DFT results

In5Al3P7As [Cm], -3% biaxial strain in the (001) plane by PBEsol → energy relative to the unstrained cell 14.10 meV/atom, mean in-plane stress, positive in tension -3.258 GPa
InGaSb2 [P3m1], +2% biaxial strain in the (0001) plane, other dimensions held by SevenNet-0 (machine-learned potential) → energy relative to the unstrained cell 6.498 meV/atom, mean in-plane stress, positive in tension 1.513 GPa
AgCu2Sn [Amm2], +1.5% biaxial strain in the (100) plane, other dimensions held by PET-MAD-S 1.6 (machine-learned potential) → energy relative to the unstrained cell 4.362 meV/atom, mean in-plane stress, positive in tension 2.875 GPa
NiCu3 [R-3m], -2% biaxial strain in the (0001) plane by MEAM (force field) → energy relative to the unstrained cell 10.00 meV/atom, mean in-plane stress, positive in tension -7.368 GPa